r²SCAN run on V2SnO6 (P321) finished: maximum local moment m_max = 0.82 μB, saturation magnetic polarisation Js = 0.25 T, E(lowest non-FM order) − E(FM) = 8 meV per magnetic atom
optB86b-vdW run on As2TeS2 (Cmc2_1) finished: E_f = -0.06 eV/atom
r2SCAN+rVV10 run on GaNbTe3 (P4/nmm) (remark: the magnetic order is undecided) finished: total magnetic moment per atom = 0.09 μ_B/atom
r2SCAN+U run on TiNi2SiO6 (R3) finished: maximum local moment m_max = 1.69 μB, saturation magnetic polarisation Js = 0.00 T, E(lowest non-FM order) − E(FM) = -3 meV per magnetic atom
r2SCAN+rVV10 run on VRuO5 (P2_1/c) finished: D_calc = 5.32 g/cm3, E_hull (compound itself excluded from the hull) = 41 meV atom⁻¹, cohesive energy (E_coh) = 5.45 eV/atom
r²SCAN run on MoYb2N4 (P2_12_12) finished: maximum local moment m_max = 0.84 μB, saturation magnetic polarisation Js = 0.00 T, E(lowest non-FM order) − E(FM) = -7 meV per magnetic atom
r2SCAN+rVV10 run on TaGaCoS5 (R3m) finished: average volume per atom = 18.3 Å³/atom
r²SCAN run on LaTiAg6 (C2/m) finished: D_calc = 8.71 g/cm3, E_hull (compound itself excluded from the hull) = 35 meV atom⁻¹, cohesive energy (E_coh) = 3.35 eV/atom, electronic DOS g(EF) = 0.53 per eV per atom
r²SCAN run on NbWCo2 (R3m) finished: average volume per atom = 13.5 Å³/atom
r2SCAN+U run on Cu3VO3 (P-3) finished: E_f = -1.21 eV/atom
r²SCAN run on NiSi2N3 (Cmc21) finished: E_f = -0.81 eV/atom
r²SCAN run on MoInO3 (R3c) finished: E_f = -1.70 eV/atom